HISS predicts that V_O near the SiO₂/4H-SiC interface, polar (0001) and (000-1) faces (1.2 Å into the amorphous SiO2 from interface 2, the C face, (000-1), of 4H-SiC against SiO2, total charge 0, reaction: Si-Si + H2O → Si-OH + H-Si) (remark: one path at one site in one model; the top is that of the reactants' approach, before the bond breaks; the bond breaks after this top; not checked against measurements) has an energy of the transition state with respect to the neutral site plus free H₂O of -0.29 eV.